DFT results

SrCaZnF6 in Cmc2_1, ion: Mn2+, site: Ca by r2SCAN+U, scaled to measurement → Eem(Mn²⁺) from r²SCAN+U 2.32 eV
BiCd2O2(PO4) in Pnma by r2SCAN+U, scaled to measurement → Eem(Mn²⁺) from r²SCAN+U 1.73 eV
dicalcium phosphate in Cc by r2SCAN+U, scaled to measurement → Eem(Mn²⁺) from r²SCAN+U 2.44 eV
perovskite KZnF3 in Pm-3m by r2SCAN+U, scaled to measurement → Eem(Mn²⁺) from r²SCAN+U 2.07 eV
ilmenite-type zinc metagermanate in R-3 by r2SCAN+U, scaled to measurement → Eem(Mn²⁺) from r²SCAN+U 1.90 eV
calcite (calcium carbonate) by r2SCAN+U, scaled to measurement → Eem(Mn²⁺) from r²SCAN+U 1.97 eV
CdP2O6 in C2/c by r2SCAN+U, scaled to measurement → Eem(Mn²⁺) from r²SCAN+U 2.22 eV
magnesium tetrafluoroborate in P-3m1 by r2SCAN+U, scaled to measurement → Eem(Mn²⁺) from r²SCAN+U 2.30 eV
zinc hexafluorostannate in Pn-3 by r2SCAN+U, scaled to measurement → Eem(Mn²⁺) from r²SCAN+U 2.23 eV
cesium calcium phosphate in R3 by r2SCAN+U, scaled to measurement → Eem(Mn²⁺) from r²SCAN+U 2.55 eV
Cs3CdCl5 in I4/mcm by r2SCAN+U, scaled to measurement → Eem(Mn²⁺) from r²SCAN+U 2.32 eV
TlZnF3 in Pm-3m by r2SCAN+U, scaled to measurement → Eem(Mn²⁺) from r²SCAN+U 2.18 eV
zinc germanate in I-42d by r2SCAN+U, scaled to measurement → Eem(Mn²⁺) from r²SCAN+U 2.40 eV
CdB2O4 in P63 by r2SCAN+U, scaled to measurement → Eem(Mn²⁺) from r²SCAN+U 2.24 eV
magnesium cyanamide in R-3m by r2SCAN+U, scaled to measurement → Eem(Mn²⁺) from r²SCAN+U 1.74 eV